Q: What does GGA-PBEsol give for the (111) surface plane of BNi6Y2 (Fm-3m) (13.4 Å thick layer)?
A: The surface formation energy is 1.47 J m⁻².

Q: What does r²SCAN give for the (010) surface plane of imiterite Ag2HgS2 (11.8 Å thick layer)?
A: The IP is 5.57 eV.

Task: estimate the TASK result for CsKS (Pnma).
Answer: median energy of optical transitions 8.967 eV

Q: What does TM give for a neutral Ag-on-Mg antisite (next to 7 Ag, 6 Mg and 1 Sn) in Mg4Ag3Sn (R-3m) (32-atom cell)?
A: The DOS near E_F (about ±0.4 eV) is 0.283 states/eV per atom.

Q: What does PET-MAD-S 1.6 (machine-learned potential) give for the (001) surface plane of Au2CaMg4 (P42/mnm) (6.7 Å thick layer)?
A: The surface formation energy is 0.96 J m⁻².

Task: estimate the r²SCAN result for Hf2MnRh (P4/mmm).
Answer: DOS near E_F (about ±0.4 eV) 0.347 states/eV per atom

Task: estimate the GGA-PBEsol result for the (0001) surface of Fe2Ir3 (R-3m) (10.6 Å film).
Answer: calculated VBM–CBM gap 0.00 eV

Q: What does r²SCAN+SOC give for a Mo_Ta center in Ru2TaTi3 (P4/mmm) (1 in every 4 substituted)?
A: The energy of substitution is 0.08 eV.

Task: estimate the r²SCAN result for N2TeU2 (I4/mmm) (remark: doubtful: it includes the strain energy of another functional's geometry).
Answer: formation energy -1.70 eV atom⁻¹

Task: estimate the GGA-PBEsol result for La2LuO6Y (R3).
Answer: v_t (polycrystal) 2.652 km s⁻¹, Debye temperature derived from elastic moduli 355.7 K and harmonic average of the effective mass of holes over crystal directions 1.542 m_e

Task: estimate the HSE result for a neutral Y vacancy (12-fold site) in Y3Ru3Zn8 (C2/m) (28-atom cell).
Answer: DOS near E_F (about ±0.4 eV) 0.494 states/eV per atom

Task: estimate the HISS result for the (010) surface plane of AlAs3In4P2 (Cm) (4.2 Å thick layer).
Answer: calculated direct band gap 2.600 eV

Task: estimate the HSE result for a neutral V_P center in BaP2S8Ti (P-3) (supercell size: 36 atoms).
Answer: calculated largest gap near E_F 1.044 eV, calculated E_gap (HOMO-LUMO) 0.147 eV, net spin magnetisation per cell 1 Bohr magnetons and largest local spin magnetic moment μ_spin 0.242 Bohr magnetons

Q: What does r²SCAN give for As3SbY4 (Cmmm)?
A: The lattice parameter a is 8.388 angstrom, the lattice parameter b is 11.85 angstrom and the unit-cell parameter c is 4.182 angstrom.

Q: What does GGA-PBEsol give for a Mo_W center in Br2Cl4K2W (I4/m) (1 in every 4 substituted) (remark: doubtful: the cells may be in different spin or electronic states, so their differences needn't come from the stated change)?
A: The DOS near E_F (about ±0.4 eV) is 0.386 states/eV per atom.

Task: estimate the SCAN result for the (001) surface of NaReO4 (I41/a) (8.7 Å film).
Answer: calculated VBM–CBM gap 3.86 eV

Task: estimate the GGA-PBEsol result for N2ScZr (R-3m).
Answer: lowest q = 0 optical phonon frequency ν_opt (minus sign if imaginary) 204.7 cm^-1

Task: estimate the r²SCAN result for a neutral V_In center (site 2 of 2) in Al2GaIn3Sb6 (P2) (supercell size: 24 atoms).
Answer: mean outward displacement of first-shell atoms from the defect site -0.259 angstrom and greatest distance moved by any host atom 0.377 angstrom

Q: What does r²SCAN+D3(BJ)-ATM give for the (010) surface of Ca2AlSi (Amm2) (6.6 Å film)?
A: The surface formation energy is 1.09 J m⁻².

Task: estimate the GGA-PBEsol result for Al4O2PbTi11 (P4mm) (middle pair).
Answer: energy change ΔE on forming the pair from isolated defects 0.037 eV

Q: What does HISS give for the (010) surface plane of Ba2Bi2In2P (C2/m) (10.8 Å thick layer) (remark: doubtful)?
A: The DOS near E_F (about ±0.2 eV) is 0.248 states/eV per atom.

Q: What does r²SCAN give for the (11-20) surface of ScAlN2 (P3m1) (5.0 Å film)?
A: The electron affinity (EA) is 2.23 eV.

Task: estimate the r²SCAN+D3(BJ)-ATM+SOC result for Cu3Ga4PdY2 (C222).
Answer: DOS near E_F (about ±0.4 eV) 0.462 states/eV per atom

Task: estimate the r²SCAN result for Cd substituting for Ga in TaPt9Ga2 (P4/mmm) (1 in 8).
Answer: DOS near E_F (about ±0.4 eV) 0.427 states/eV per atom

Q: What does OFR2 give for an Al_Hf center in 1T-hafnium ditelluride (1 in every 9 substituted) (remark: doubtful: it includes the strain energy of another functional's geometry)?
A: The energy of substitution is 2.04 eV.

Task: estimate the GGA-PBEsol result for GeHf2Si2V (Cmmm).
Answer: DOS near E_F (about ±0.4 eV) 0.760 states/eV per atom

Q: What does GGA-PBEsol give for Au4LaNi4Y5 (P1)?
A: The calculated VBM–CBM gap is 0.00 eV.

Task: estimate the HSE result for the (100) surface plane of CdSn2Te3 (I4/mmm) (8.8 Å thick layer) (remark: doubtful: this k-mesh is coarse for a metal).
Answer: IP 4.78 eV

Q: What does HSE give for the (10-10) surface plane of AlMg3Pt2Y3 (P-62m) (6.4 Å thick layer) (remark: doubtful: it includes the strain energy of another functional's geometry)?
A: The surface formation energy is 1.24 J m⁻².

Task: estimate the r²SCAN result for the (100) surface plane of LaSiZn3 (I4mm) (8.3 Å thick layer).
Answer: avg. NN distance r_NN 2.619 angstrom, film thickness measured between the outermost atomic centers 6.459 angstrom and shortest interatomic contact 2.415 angstrom

Task: estimate the HSE result for the (10-10) surface of CdZn2Se3 (P31m) (18.4 Å film).
Answer: calculated direct band gap 2.308 eV

Q: What does GGA-PBEsol give for the (11-20) surface plane of Cd2P2Ra (P-3m1) (8.8 Å thick layer)?
A: The IP is 3.79 eV.